an isolated pair of neutral Co and Ta atoms, lowest electronic state found, spin-unrestricted by scalar-relativistic r2SCAN → net number of unpaired spins at a separation of 0.3 Å 4, net number of unpaired spins at a separation of 0.35 Å 4, net number of unpaired spins at a separation of 0.4 Å 4, net number of unpaired spins at a separation of 0.45 Å 4, net number of unpaired spins at a separation of 0.5 Å 4, net number of unpaired spins at a separation of 0.6 Å 4
gaseous Rh(NH2), name: amidorhodium by binary-encounter-Bethe (BEB) theory on Hartree-Fock orbitals with an ωB97M-V threshold (remark: not checked against measurements; Hartree-Fock's electronic state may differ from DFT's) → Maxwellian-averaged ionization rate coefficient at an electron temperature of 2 eV 6.2e-16 m³/s, Maxwellian-averaged ionization rate coefficient at an electron temperature of 3 eV 3.7e-15 m³/s, Maxwellian-averaged ionization rate coefficient at an electron temperature of 5 eV 1.8e-14 m³/s, Maxwellian-averaged ionization rate coefficient at an electron temperature of 10 eV 7.6e-14 m³/s
the aqueous oxidation of the Ge-H bond of GeH(GeH3)2-H (a cluster model of germanium) by H2O2 with HCl, 3 further explicit waters, etchant at 1 mol/L, its parts already together, one-step oxidation by ωB97M-V/SMD//B3LYP-D4 (remark: this method missed its lab check; B3LYP-D4 and ωB97M-V disagree, so the saddle may be misplaced; ωB97M-V's barriers for Ge and SiGe are far above those from measured etch rates) → ΔE‡_elec(gas) contribution to ΔG‡ (25 °C) 70.5 kJ/mol, continuum solvation correction ΔΔG_solv to the free-energy barrier at 25 °C 12.6 kJ/mol, zero-point energy contribution to the Gibbs free energy of activation at 25 °C -6.1 kJ/mol, thermal enthalpy term in the activation free energy at 25 °C 3.2 kJ/mol, entropic barrier −TΔS‡ at 25 °C 46.1 kJ/mol
isolated neutral He–Pt atom pair, lowest-lying state found, measured from the free-atom dissociation limit by scalar-relativistic r2SCAN (remark: not checked against measurements; lacks spin-orbit coupling, which matters here) → potential energy of interaction with the atoms 1.2 Å apart 4.896 eV, potential energy of interaction with the atoms 1.3 Å apart 2.702 eV, potential energy of interaction with the atoms 1.4 Å apart 1.525 eV, potential energy of interaction with the atoms 1.5 Å apart 0.936 eV, potential energy of interaction with the atoms 1.6 Å apart 0.675 eV, potential energy of interaction with the atoms 1.8 Å apart 0.535 eV
In-Ga-Zn oxide (amorphous, 2:2:1 metal atomic ratio), O atom (bonded to 1 In and 2 Ga at 1.86 to 2.12 Å), pristine structure from quench run 8 by r2SCAN with semicore states (remark: such values missed their lab check; a learned potential made the glass) → ¹⁷O QCC (C_Q) 4.54 MHz
clean MgO(100) surface, one impact of a neutral 35 eV Ar atom, incident along the normal, on a line that passes 1.09 Å from O at the top and 1.11 Å from Mg at the top, slab at 0 K, at the moment of the greatest force on the projectile by r2SCAN molecular dynamics (remark: the total energy wasn't well conserved; one trajectory, not a mean) → E_kin of the projectile 15.66 eV
β-Si3N4(0001) with 6.0 NH2 and 6.0 NH per nm², band of the Si-N stretch of NH bonded to Hf and Si (2 modes per cell) at the reacting site after the step N-H* + Hf(NEtMe)4 → N-Hf(NEtMe)3* + HNEtMe, 1.5 nm² cell by r2SCAN+rVV10 (remark: such values missed their lab check in r2SCAN+rVV10; the product may have lower forms) → harmonic wave number of the lowest-energy mode in the band 880 1/cm, highest harmonic frequency in the band 886 1/cm
gas-phase dissociative ionization e⁻ + Htriaz → (CH3)2CHNN⁺ (as loosely held pieces) + NHiPr + 2 e⁻, parent molecule: 1,3-diisopropyltriazene by r2SCAN-D4//ωB97X-D3(BJ) → thermodynamic threshold energy at 0 K 8.42 eV
a-InGaZnO₄ model prepared by cooling at 270 K/ps, Ga atom (neighbours O at 1.83, 1.86, 1.88 and 1.95 Å; nearest metal Ga at 2.96 Å; 2.15 Å from the defect) at an O vacancy (charge +2; the missing O was bonded to 1 In, 2 Ga and 1 Zn; nearest metals Ga at 2.1 Å, In at 2.2 Å, Ga at 2.3 Å, Zn at 2.4 Å and Ga at 3.6 Å) by HSE06 on r2SCAN geometries (remark: such values missed their lab check; a learned potential made the glass) → ⁷¹Ga C_Q 49.1 MHz, ηQ 0.29
clean m-HfO₂(1̄11), one impact of a neutral 25 eV Ar atom, incident along the normal, on a line that passes 0.80 Å from O 1.2 Å below the top and 1.59 Å from Hf 1.2 Å below the top, slab at 0 K by RPBE on r2SCAN geometries (remark: not checked against measurements; one trajectory, not a mean) → post-impact energy of the relaxed slab and all species leaving it, kinetic energy excluded, with respect to the original slab and the isolated projectile 1.14 eV
amorphous In-Ga-Zn oxide (In:Ga:Zn = 1:3:2), O atom (bonded to 1 Ga and 2 Zn; 3.35 Å from the defect) at interstitial H (charge -1; as a hydroxyl; nearest metals Zn at 2.6 Å, In at 2.6 Å, In at 2.7 Å, Ga at 3.0 Å and Ga at 3.1 Å) by r2SCAN meta-GGA (remark: such values missed their lab check; a learned potential made the glass; metals trap two of the electrons, and in HSE06 such forms are almost never as stable as charge +1) → ¹⁷O QCC (C_Q) 5.79 MHz, ηQ 0.54
zinc-blende AlAs, Nᵢ by DD-RSH-CAM (remark: a lower state may be missing; this method missed its lab check) → transition level ε(+/0) measured from the VBM 0.35 eV, transition level ε(+/0) measured down from the CBM 1.89 eV, transition level ε(0/−) measured from the VBM 1.30 eV, transition level ε(0/−) measured down from the CBM 0.93 eV, transition level ε(−/3−) measured from the VBM 1.80 eV, transition level ε(−/3−) measured down from the CBM 0.43 eV